We ran r2SCAN+rVV10 on monoclinic SnSb₄Se₇ (space group P2₁/m, #11) and found that its 4p-projected electron count per Se site in the occupied bands is 4.5 and its occupied Se 4p band center relative to the valence band maximum is -2.92 eV.

When orthorhombic YMoN₂ (space group Pnma, #62) is calculated with DFT (r2SCAN), the shear modulus of elasticity is 148 GPa, the Young's modulus is 364 GPa, the Poisson's ratio is 0.23, the calculated density is 7.37 g/cm^3, the bulk modulus is 225 GPa and the AU is 0.19.

When trigonal Eu₅Nb₄O₁₅ (space group P3̄m1, #164) is calculated with hybrid DFT (HSE06), the computed minimum direct band gap is 0.71 eV.

When monoclinic Na₂PaSnSe₄ (space group P2/m, #10) is calculated with r2SCAN+rVV10, the μ_0M_s is 0.055 T.

We ran DFT (r2SCAN) on O3-NaRhO₂ and found that its Na-site Vzz is -0.48 ×10²¹ V/m², its quadrupole asymmetry parameter for sodium is 0.00, its magnitude of the Na quadrupole coupling constant is 1.21 MHz, its highest nuclear quadrupole resonance frequency of sodium is 0.606 MHz, its Rh-site Vzz is -0.47 ×10²¹ V/m² and its quadrupole asymmetry parameter for rhodium is 0.00.

When Ca2PdSi2 (space group C2/m) is calculated with DFT (r2SCAN), the 4d-projected electron count per Pd site in the occupied bands is 9.4, the occupied Pd 4d band centre relative to EF is -3.42 eV, the 3p-projected electron count per Si site in the occupied bands is 3.5 and the occupied Si 3p band centre relative to EF is -2.37 eV.

We ran DFT (r2SCAN) on the 193Ir Mössbauer spectrum of tetragonal Ir₂MnAl (space group P4/mmm, #123) and found that its Ir isomer shift relative to Ir metal is -0.24 mm/s.

We ran hybrid DFT (HSE06) on tetragonal Ba₂PtSe (space group P4/mmm, #123) and found that its computed minimum direct band gap is 1.60 eV, its computed fundamental gap including spin–orbit effects is 1.52 eV and its computed Eg^dir (with SOC) is 1.52 eV.

We ran hybrid DFT (HSE06) on monoclinic C₁₆H₁₄BrNO₂ (space group P2₁, #4) and found that its computed bandgap is 4.67 eV.

When triclinic Cu₆MgOF₁₁ (space group P1, #1) is calculated with DFT (r2SCAN), the nearest-neighbour bond length d(Cu–F) is 1.86 Å, the nearest-neighbour bond length d(Cu–O) is 1.87 Å and the nearest-neighbour bond length d(Mg–F) is 1.92 Å.

We ran r2SCAN+rVV10 on rhombohedral Rb₂HgNp₃S₈ (space group R3m, #160) and found that its n-type DOS effective mass is 6.1 mₑ, its 300 K effective density of conduction-band states NC is 3.8e+20 cm^-3, its CB1–CB2 separation within the CBM spin channel is 0.06 eV, its valence-band hole effective mass is 19 mₑ, its density-of-states mass md* for holes is 9.8 mₑ and its NV (300 K) is 7.7e+20 cm^-3.

When Ca5MgZn4 (space group P4/mmm) is calculated with DFT (r2SCAN), the reflectance (λ = 450 nm) is 57 %, the reflectance (λ = 550 nm) is 56 %, the reflectance (λ = 633 nm) is 59 % and the reflectance (λ = 650 nm) is 58 %.

We ran r2SCAN shifted to the HSE06 gap on Li6Ge2O7 (space group P21/c) and found that its optical absorption edge at 1 μm⁻¹ (direct transitions only) is 5.99 eV, its computed absorption threshold measured from the band-gap energy is 0.08 eV, its optical absorption edge at 10 μm⁻¹ (direct transitions only) is 6.53 eV, its linear absorption coefficient (direct transitions, 589 nm) is 0.00 per μm and its ideal solar cell efficiency η (thickness L = 0.5 μm, direct absorption) is 0.0 %.

When orthorhombic Ba₂AgZn (space group Amm2, #38) is calculated with DFT (r2SCAN), the average QTAIM charge of Ba is 1.04 e, the average QTAIM charge of Ag is -1.18 e and the average QTAIM charge of Zn is -0.89 e.

When tetragonal MnPtHfO₆ (space group P4₂nm, #102) is calculated with r2SCAN+U, the 3d-projected electron count per Mn site in the occupied bands is 4.8, the occupied Mn 3d band center relative to the valence band maximum is -4.66 eV, the 5d-projected electron count per Pt site in the occupied bands is 7.6, the occupied Pt 5d band center relative to the valence band maximum is -3.95 eV, the 5d-projected electron count per Hf site in the occupied bands is 1.7 and the occupied Hf 5d band center relative to the valence band maximum is -4.34 eV.

When rhombohedral Rb₂Cd₃ZnF₁₂ (space group R3̄m, #166) is calculated with DFT (r2SCAN), the Cd 4d contribution to N(EF) in states per eV per Cd atom is 0.21, the Zn 3d contribution to N(EF) in states per eV per Zn atom is 0.50 and the F 2p contribution to N(EF) in states per eV per F atom is 0.27.

When tetragonal SrMgZrPt₂ (space group I4̄m2, #119) is calculated with DFT (r2SCAN), the absorption cross section per unit volume of a small sphere in water from 400 to 700 nm is 17 μm²/μm³ and the absorption cross section per unit volume of a small sphere in water from 700 to 1350 nm is 8.3 μm²/μm³.

When BaCu4VO(PO4)4 (space group P4212) is calculated with r2SCAN+U, the P-site Vzz is 2.05 ×10²¹ V/m² and the quadrupole asymmetry parameter for phosphorus is 0.35.

When orthorhombic TlSc₂IO₈ (space group Cmmm, #65) is calculated with DFT (r2SCAN), the mean Tl Bader volume is 15.6 Å³, the mean Sc Bader volume is 8.7 Å³, the mean I Bader volume is 8.2 Å³ and the mean O Bader volume is 13.5 Å³.

When hexagonal ZrBe₅ (space group P6/mmm, #191) is calculated with DFT (r2SCAN), the Zr-site Vzz is 1.22 ×10²¹ V/m², the quadrupole asymmetry parameter for zirconium is 0.00, the magnitude of the Zr quadrupole coupling constant is 5.20 MHz and the highest nuclear quadrupole resonance frequency of zirconium is 1.56 MHz.

When orthorhombic PbInI₂Cl (space group Cmcm, #63) is calculated with r2SCAN+rVV10, the hole effective mass along the a axis is 0.57 mₑ, the hole eff. mass (c direction) is 1.1 mₑ and the hole mass along the b-axis is 3.4 mₑ.

We ran DFT (r2SCAN) on monoclinic Ni₅Sb₂ (space group C2/m, #12) and found that its ε″ (interband, 3 eV) is 9.7 and its ε″ (interband, 5 eV) is 9.2.

We ran DFT (r2SCAN) on tetragonal Co₈Ga (space group I4/mmm, #139) and found that its ε″ (interband, 0.5 eV) is 128, its ε″ (interband, 0.75 eV) is 56, its ε″ (interband, 1 eV) is 40, its ε″ (interband, 1.25 eV) is 28, its ε″ (interband, 1.5 eV) is 26 and its ε″ (interband, 2 eV) is 21.

We ran DFT (r2SCAN) on Ca2PdCu3As4 (space group P-4m2) and found that its plasma frequency ωp is 4.20 eV, its √⟨v_F²⟩ is 5.74 ×10⁵ m/s, its electrical resistivity times electron MFP is 17.8 ×10⁻¹⁶ Ω m², its minimum plasma energy ħω_p is 3.41 eV, its plasma frequency along the direction where it is highest is 4.54 eV and its resistivity scaling figure of merit ρλ for the best axis is 15.9 ×10⁻¹⁶ Ω m².